DFT results

Q: What does r2SCAN give for an O atom (bonded to 1 In, 1 Ga and 1 Zn; to 1 Ga and 2 Zn without the defect; 3.01 Å from the defect) at interstitial H (charge -1; as H on metal; nearest metals Zn at 1.6 Å, Zn at 1.7 Å, Ga at 3.7 Å, In at 3.8 Å and Zn at 3.9 Å) in amorphous InGaZnO4 of low density (4.75 g/cm³) (remark: not checked against measurements; a learned potential made the glass; usually not the lowest form at this charge; includes a lasting rearrangement of the glass; without the cell's charged background, about 0.2 eV higher per unit of positive charge; with the core hole its sign may differ)?
A: The initial-state O 1s binding-energy shift (relative to its element's mean in the defect-free film) is -0.64 eV and the initial-state O 1s binding-energy shift (relative to the same atom without the defect) is 0.02 eV.

Q: What does r2SCAN give for an O atom (bonded to 2 Ga and 1 Zn; 3.17 Å from the defect) at interstitial H (charge -1; as a hydroxyl; nearest metals Ga at 2.5 Å, Ga at 2.6 Å, Ga at 2.6 Å, In at 2.7 Å and Ga at 3.4 Å) in amorphous In-Ga-Zn oxide (In:Ga:Zn = 1:2:1) (remark: not checked against measurements; a learned potential made the glass; metals trap two of the electrons, and in HSE06 such forms are almost never as stable as charge +1; includes a lasting rearrangement of the glass; without the cell's charged background, about 0.2 eV higher per unit of positive charge; with the core hole its sign may differ)?
A: The initial-state O 1s binding-energy shift (relative to its element's mean in the defect-free film) is 0.26 eV and the initial-state O 1s binding-energy shift (relative to the same atom without the defect) is 0.19 eV.

Q: What does r2SCAN give for an O atom (bonded to 3 In and 1 Zn; 3.86 Å from the defect) at interstitial H (charge +1; as a hydroxyl; nearest metals In at 2.6 Å, In at 2.7 Å, In at 2.7 Å, Ga at 2.9 Å and In at 3.0 Å) in amorphous In-Ga-Zn-O (In:Ga:Zn = 10:1:1) (remark: not checked against measurements; a learned potential made the glass; without the cell's charged background, about 0.2 eV higher per unit of positive charge; with the core hole its sign may differ)?
A: The initial-state O 1s binding-energy shift (relative to its element's mean in the defect-free film) is -0.25 eV and the initial-state O 1s binding-energy shift (relative to the same atom without the defect) is -0.03 eV.

Q: What does r2SCAN give for an O atom (bonded to 3 In and 1 Ga; 3.23 Å from the defect) at an O vacancy holding one H (charge +1; as H on metal; the missing O was bonded to 2 In and 2 Zn; nearest metals Zn at 2.0 Å, In at 2.2 Å, Zn at 2.2 Å, In at 2.3 Å and Ga at 3.7 Å) in amorphous In-Ga-Zn oxide (In:Ga:Zn = 5:1:6) (remark: not checked against measurements; a learned potential made the glass; without the cell's charged background, about 0.2 eV higher per unit of positive charge; with the core hole its sign may differ)?
A: The initial-state O 1s binding-energy shift (relative to its element's mean in the defect-free film) is 0.54 eV and the initial-state O 1s binding-energy shift (relative to the same atom without the defect) is 0.10 eV.

Task: estimate the r2SCAN result for an O atom (bonded to 3 In and 1 Ga; 3.17 Å from the defect) at interstitial H (charge +1; as a hydroxyl; nearest metals Ga at 2.4 Å, Zn at 2.8 Å, In at 2.8 Å, In at 3.4 Å and In at 3.5 Å) in amorphous In-Ga-Zn oxide (In:Ga:Zn = 2:3:1) (remark: not checked against measurements; a learned potential made the glass; without the cell's charged background, about 0.2 eV higher per unit of positive charge; with the core hole its sign may differ).
Answer: initial-state O 1s binding-energy shift (relative to its element's mean in the defect-free film) 0.67 eV and initial-state O 1s binding-energy shift (relative to the same atom without the defect) 0.18 eV

Q: What does r2SCAN give for an O atom (bonded to 2 In and 2 Zn; 3.35 Å from the defect) at interstitial H (charge -1; as a hydroxyl; nearest metals In at 2.6 Å, Zn at 2.6 Å, In at 2.6 Å, Zn at 2.7 Å and In at 2.9 Å) in a-InZnO (In:Zn = 1:1) (remark: not checked against measurements; a learned potential made the glass; it may ionize in a larger cell; metals trap two of the electrons, and in HSE06 such forms are almost never as stable as charge +1; without the cell's charged background, about 0.2 eV higher per unit of positive charge; with the core hole its sign may differ)?
A: The initial-state O 1s binding-energy shift (relative to its element's mean in the defect-free film) is 0.13 eV and the initial-state O 1s binding-energy shift (relative to the same atom without the defect) is 0.14 eV.

Q: What does r2SCAN give for an O atom (neighbours Ga at 1.89 Å (which has 4 O), In at 2.11 Å (6 O), Zn at 2.14 Å (4 O), In at 2.25 Å (6 O); 3.95 Å from the defect) at an O vacancy (charge +2; the missing O was bonded to 2 In, 1 Ga and 1 Zn; nearest metals Zn at 2.2 Å, Ga at 2.4 Å, In at 2.4 Å, In at 2.6 Å and Zn at 3.5 Å) in amorphous In-Ga-Zn-O (In:Ga:Zn = 2:1:1) (remark: not checked against measurements; a learned potential made the glass; without the cell's charged background, about 0.2 eV higher per unit of positive charge; with the core hole its sign may differ)?
A: The initial-state O 1s binding-energy shift (relative to its element's mean in the defect-free film) is 0.49 eV and the initial-state O 1s binding-energy shift (relative to the same atom without the defect) is 0.70 eV.

Q: What does r2SCAN give for an O atom (bonded to 3 Ga; 2.38 Å from the defect) at an O vacancy holding two H (charge 0; as two H on metals; the missing O was bonded to 3 Ga; nearest metals Ga at 1.6 Å, Ga at 1.8 Å, Ga at 2.7 Å, Ga at 2.8 Å and Ga at 3.4 Å) in amorphous Ga₂O₃ (a-Ga₂O₃) (remark: not checked against measurements; a learned potential made the glass; with the core hole its sign may differ)?
A: The initial-state O 1s binding-energy shift (relative to its element's mean in the defect-free film) is -0.15 eV and the initial-state O 1s binding-energy shift (relative to the same atom without the defect) is 0.01 eV.